RPBE gives diffusion of Te along the fcc Ag Σ5 (210)[001] symmetric tilt GB (remark: the same calculation in r2SCAN missed its lab check) an E<sub>m</sub> of the substitutional Te–Ag vacancy pair along [1-20] of 0.50 eV, a migration energy of the Te interstitial or interstitialcy along [001] of 0.46 eV and a migration energy of the Te interstitial or interstitialcy along [1-20] of 0.49 eV.